niobium vanadium oxide (NbVO5) (No. 129) / N12-SX / theoretical widest gap in the density of states around EF 3.155 eV / theoretical energy separation between the highest filled and lowest empty states 3.155 eV
manganese nickel sulfide (MnNiS4), freestanding sheet / HISS (remark: doubtful) / theoretical widest gap in the density of states around EF 0.851 eV / theoretical energy separation between the highest filled and lowest empty states 0.851 eV